Computed values

## BaMnNd2S5 in I4/mcm, No. 140
r²SCAN results
heat of formation: -2.13 eV per atom

## Gd3InN in Pm-3m, No. 221
r²SCAN results
heat of formation: -1.08 eV per atom

## Cl4CuLi2Tl in I-42m, No. 121
r²SCAN results
heat of formation: -1.42 eV per atom

## Al2Ba in Fd-3m, No. 227
r2SCAN+rVV10 results
heat of formation: -0.26 eV per atom

## F12KNi4 in R-3, No. 148
r2SCAN+U results
heat of formation: -2.06 eV per atom

## V2O3F in Pc
r2SCAN+U results
heat of formation: -2.58 eV per atom

## CLaRe2Si2 in P4/mmm, No. 123, non-spin-polarized
r²SCAN results
heat of formation: -0.42 eV per atom

## ZrTiSe4 in P2/m
r2SCAN+D3 results
heat of formation: -1.41 eV per atom

## Pt5SiTh in R-3m, No. 166
r²SCAN results
heat of formation: -0.84 eV per atom

## BSiU in P6_3/mmc, No. 194, non-spin-polarized
r²SCAN results
heat of formation: -0.33 eV per atom

## Sr2Co2O5 in P4/mbm
r2SCAN+U results
heat of formation: -2.06 eV per atom

## K3Ir2O7 in I4/mmm
r²SCAN results
heat of formation: -1.18 eV per atom